First-principles data

* BaSrCaS<sub>3</sub> [C2/m, No. 12]: r²SCAN mean separation ⟨d⟩ between barium and its 6 closest neighbors 3.115 angstrom, mean separation ⟨d⟩ between strontium and its 6 closest neighbors 3.059 angstrom
* Ba3Sr3SSe3Te2 [Cm]: r²SCAN mean separation ⟨d⟩ between barium and its 6 closest neighbors 3.314 angstrom, mean separation ⟨d⟩ between strontium and its 6 closest neighbors 3.260 angstrom
* Ba5SrO2S4 [C2/m]: HSE06 mean separation ⟨d⟩ between barium and its 6 closest neighbors 3.028 angstrom, mean separation ⟨d⟩ between strontium and its 6 closest neighbors 3.034 angstrom
* Ba4AsSe2I [P2/m]: HSE06 mean separation ⟨d⟩ between barium and its 6 closest neighbors 3.390 angstrom
* Ba<sub>5</sub>SrS<sub>2</sub>Se<sub>4</sub> [C2/m, No. 12]: HSE06 mean separation ⟨d⟩ between barium and its 6 closest neighbors 3.261 angstrom, mean separation ⟨d⟩ between strontium and its 6 closest neighbors 3.200 angstrom
* Ba3SrCa2S6 [Cm]: r²SCAN mean separation ⟨d⟩ between barium and its 6 closest neighbors 3.150 angstrom, mean separation ⟨d⟩ between strontium and its 6 closest neighbors 3.056 angstrom
* Ba2TaNbO7 [Cm]: r²SCAN mean separation ⟨d⟩ between barium and its 6 closest neighbors 2.679 angstrom